Simulation summary

| Crystal | System | Theory | Remark | Result |
|---|---|---|---|---|
| pair of neutral Fe and Tl atoms in vacuum | most stable electronic state found, E = 0 for the dissociated atoms | scalar-relativistic PBE0 | not checked against measurements; lacks spin-orbit coupling, which matters here | interaction energy (1 Å apart) 182.1 eV; interaction energy (1.1 Å apart) 118.4 eV; interaction energy (1.2 Å apart) 78.43 eV; interaction energy (1.3 Å apart) 52.47 eV; interaction energy (1.4 Å apart) 34.74 eV; interaction energy (1.5 Å apart) 22.70 eV |
| pair of neutral Be and La atoms in vacuum | most stable electronic state found, E = 0 for the dissociated atoms | scalar-relativistic CCSD(T) | not checked against measurements | interaction energy (0.125 Å apart) 10284.5 eV; interaction energy (0.15 Å apart) 7502.5 eV; interaction energy (0.2 Å apart) 4369.1 eV; interaction energy (0.25 Å apart) 2719.1 eV; interaction energy (0.3 Å apart) 1793.0 eV; interaction energy (0.35 Å apart) 1247.8 eV |